DFT results

- F⁻ production by DEA to gas-phase MoH₂F₄ with MoH₂F₃ as the neutral fragment: r²SCAN-D4//ωB97X-D3(BJ) (remark: not checked against measurements) thermochemical reaction threshold ΔE(0 K) 0.74 eV
- dissociative electron attachment to gas-phase SiF₂ClBr yielding SiFClBr⁻ + F: B2GP-PLYP-D3(BJ)//ωB97X-D3(BJ) (remark: not checked against measurements) thermochemical reaction threshold ΔE(0 K) 3.80 eV
- gas-phase ion-pair formation e⁻ + ScCl2(OEt) → ScCl2⁻ + OEt⁺ (rearranged) + e⁻: PBE0-D3(BJ)//ωB97X-D3(BJ) (remark: not checked against measurements) thermochemical reaction threshold ΔE(0 K) 9.87 eV
- dissociative electron attachment to gas-phase RhI₂ yielding RhI⁻ + I: PBE0-D3(BJ)//ωB97X-D3(BJ) (remark: not checked against measurements; a ground state's spin is unsure) thermochemical reaction threshold ΔE(0 K) 0.54 eV